{"compound": "Cu5Si", "space_group": "Cm", "system": "neutral Si-on-Cu antisite (site 3 of 5), 36-atom cell", "method": "HISS", "density of states within about 0.4 eV of the Fermi level [states/eV per atom]": 0.201}
{"compound": "Ti₉TaPd₁₇", "space_group": "I4mm, no. 107", "method": "PBEsol", "density of states within about 0.4 eV of the Fermi level [states/eV per atom]": 0.736}
{"compound": "Ta₃AlC₂ MAX phase", "system": "Hg substituting for Al, 12.5% Hg-doped", "method": "PBEsol", "density of states within about 0.4 eV of the Fermi level [states/eV per atom]": 0.250}
{"compound": "Ru₂B₃", "space_group": "P6₃/mmc, no. 194", "system": "Hf substituting for Ru, 1 of 16 replaced", "method": "r2SCAN+rVV10", "density of states within about 0.4 eV of the Fermi level [states/eV per atom]": 0.223}
{"compound": "SnPt₇Al₄", "space_group": "Cm, no. 8", "system": "mid pair", "method": "OFR2", "density of states within about 0.4 eV of the Fermi level [states/eV per atom]": 0.324}
{"compound": "Pd₂AuSn", "space_group": "P4/mmm, no. 123", "system": "neutral vacant Pd site, supercell of 32 atoms", "method": "HSE06", "density of states within about 0.4 eV of the Fermi level [states/eV per atom]": 0.401}
{"compound": "La₇Bi₂SbN₂", "space_group": "I4/mmm, no. 139", "system": "neutral O interstitial, supercell of 24 atoms", "method": "PBEsol", "density of states within about 0.4 eV of the Fermi level [states/eV per atom]": 0.668}
{"compound": "TaW₃S₅Se₃", "space_group": "P1, no. 1", "system": "neutral Se-on-S antisite (site 2 of 5), supercell of 24 atoms", "method": "HISS", "remark": "doubtful: the average over energy may be far from the value at the Fermi level itself, and can even change the other way", "density of states within about 0.4 eV of the Fermi level [states/eV per atom]": 0.105}
{"compound": "ScHfN₂", "space_group": "P6₃/mmc, no. 194", "method": "TM", "density of states within about 0.4 eV of the Fermi level [states/eV per atom]": 0.274}
{"compound": "Ti₃Ni₄", "space_group": "R3̄, no. 148", "system": "Hf substituting for Ti, 1 of 12 replaced", "method": "r2SCAN", "density of states within about 0.4 eV of the Fermi level [states/eV per atom]": 0.750}
{"compound": "AsS", "space_group": "C2/m", "system": "neutral S-on-As antisite, 36-atom cell", "method": "rVV10", "density of states within about 0.4 eV of the Fermi level [states/eV per atom]": 0.131}
{"compound": "ScCu₄P₂", "space_group": "P4₂/mnm, no. 136", "system": "neutral vacant P site, supercell of 28 atoms", "method": "HISS", "density of states within about 0.4 eV of the Fermi level [states/eV per atom]": 0.216}